First-principles data

Formula, Symmetry, Case, Functional, Result
Hf3SSe7Ti, Cm, "2D sheet, 1-layer", PBE+D3(BJ), ionisation energy 5.5 eV
SiO2 (silicon(IV) oxide), P1, "N(O) (site 3 of 8), 1 in every 16 substituted", DFT-PBE, lattice parameter a 4.961 Å; b-axis length 7.219 Å; c lattice constant 7.106 Å; avg. dopant–NN distance (2 neighbors) 1.703 Å; change in average atomic volume 0.720 %